Simulation summary

Compound	System	Theory	Remark	Result
near-interface V_N in a pseudomorphic Al0.5Ga0.5N/GaN(0001) heterostructure	GaN (0001) Ga-face against Al0.5Ga0.5N, interface 1, 6.0 Å into Al0.5Ga0.5N, site bonded to 2 Al + 2 Ga	hybrid DFT (HSE06)	one site in one model; one charge is only metastable; this method missed its lab check	ET,vert(-1→0) − EV(GaN) 2.86 eV; E_relax after vertical transition (-1 → 0) 0.79 eV; total mass-weighted displacement, 0/-1 3.4 amu^½ Å
Ga-site vacancy close to the SiO2/GaN(1-100) interface	d = 6.3 Å from interface 1 into GaN, NN: 4 N	hybrid DFT (HSE06)	one site in one model; a metastable level; the defect moves or rebonds away from this site; this method missed its lab check; includes rebonding	ET,vert(+3→+2) − EV(GaN) 2.00 eV; E_relax after vertical transition (+3 → +2) 1.09 eV; ET,vert(+2→+3) − EV(GaN) -0.33 eV; E_relax after vertical transition (+2 → +3) 1.24 eV; total mass-weighted displacement, +3/+2 11.6 amu^½ Å